Simulation summary

When orthorhombic Zn4Ag3CuLi (No. 44) (+1.5% biaxial strain in the (010) plane) is calculated with r²SCAN, the lattice constant a is 4.017 Å, the lattice constant b is 8.036 Å, the lattice constant c is 8.339 Å, the density is 8.089 g/cm³, the mean distance to the nearest neighbour is 2.611 Å and the shortest distance from Li to its first shell of neighbours is 2.603 Å.
We ran SevenNet-l3i5 (machine-learned potential) on Ba3SeO6 (R-3) and found that its elastic constant C44 is 29.13 GPa, its Poisson's ratio (Hill average) is 0.394, its longitudinal speed of sound in a polycrystal is 4.493 km/s, its transverse speed of sound in a polycrystal is 1.880 km/s and its elastic Debye temperature is 248.3 K.
When monoclinic SnNb3Ge5 (No. 5) is calculated with GGA-PBEsol, the volume is 17 Å³/atom.
We ran vdW-DF3-opt1 on tetragonal CuAu2Pd5 (No. 139) and found that its density of states within about 0.2 eV of the Fermi level is 1.004 states/eV per atom.
We ran GGA-PBEsol on cubic CdPtVLi (No. 216) and found that its Poisson's ratio (Hill average) is 0.345, its longitudinal speed of sound in a polycrystal is 4.493 km/s, its transverse speed of sound in a polycrystal is 2.183 km/s and its elastic Debye temperature is 298.3 K.
We ran GGA-PBEsol on monoclinic In3ScCa2O8 (No. 8) and found that its mean electron mass is 0.34 m_e.
When tetragonal SnNa2BrI3 (No. 107) is calculated with OFR2 (remark: doubtful: it includes the strain energy of another functional's geometry), the energy of formation is -1.0 eV/atom.
We ran HSE on orthorhombic W4TaZrNb2Si4 (No. 38) and found that its elastic Debye temperature is 414.1 K.
When BTe (Fmm2) is calculated with rev-vdW-DF2 (remark: doubtful), the hole mass (harmonic mean over directions) is 0.285 m_e.
When tetragonal PdFr2H4 (No. 139) is calculated with GGA-PBEsol, the volume is 25 Å³/atom.
When CsScSe2 (Immm) (at 8 GPa) is calculated with GGA-PBEsol, the onset of strong absorption (10 per μm) is 2.012 eV, the reflectance at 589 nm is 27.12 %, the refractive index at 589 nm is 3.061, the extinction coefficient at 589 nm is 0.555, the refractive index at 193 nm is 1.950 and the extinction coefficient at 193 nm is 1.262.
When PtCu (Pm-3m) is calculated with r²SCAN-L, the density of states within about 0.2 eV of the Fermi level is 1.297 states/eV per atom and the mean Fermi velocity is 2.856 10⁵ m/s.
We ran GGA-PBEsol on orthorhombic Rb2K2TeSe (No. 74) and found that its energy of formation is -1.0 eV/atom.
We ran WC on hexagonal Sn3BaO4 (No. 190) and found that its hole mass (harmonic mean over directions) is 0.761 m_e.
When Ce2FeGe4 (Amm2) is calculated with PET-OMat-S (machine-learned potential), the shear modulus (Hill average) is 41.28 GPa, the Young's modulus (Hill average) is 105.1 GPa, the Poisson's ratio (Hill average) is 0.273, the longitudinal speed of sound in a polycrystal is 4.251 km/s, the transverse speed of sound in a polycrystal is 2.377 km/s and the elastic Debye temperature is 288.6 K.
We ran G0W0+BSE on La2Si2O7 (C2/m) (remark: doubtful) and found that its binding energy of the lowest direct exciton is 0.844 eV and its refractive index at 589 nm with excitons is 1.797. As measured, La2Si2O7 (phase not stated) has a refractive index of 1.762 (at 589 nm, greatest principal value).